Simulation summary

Crystal & Space group & Case & Functional & Result \\
\hline
GaAl$_2$PSb$_2$ & #44 & - & HSE06 & θ$_D$^el 335.2 K \\
MgLa$_2$SnO$_6$ & #148 & - & r²SCAN & volume per atom 12.9 Å3/atom \\
TaMo3Ru10Co2 & I4/mmm & - & PBEsol & volume per atom 13.5 Å3/atom \\
Zr$_2$C & #164 & neutral Zr$_{\mathrm{i}}$, 27-atom cell & PBEsol & electronic density of states near the Fermi level (within about 0.4 eV) 0.861 states/eV per atom \\